{"compound": "rutile SnO2", "space_group": "P42/mnm", "system": "Ga on Sn's site next to interstitial H, charge +1, spin 1/2, about C1 symmetry, nucleus: Sn with 6 O at 2.03 to 2.22 Å, 4.9 Å from the atom with the most spin", "method": "r2SCAN on HSE06 geometries", "remark": "the isotropic part lacks core polarization", "Fermi contact term of the ¹¹⁹Sn hyperfine interaction [MHz]": 18.4, "A_dip(¹¹⁹Sn) (A∥ = A_iso + 2A_dip) [MHz]": -0.52}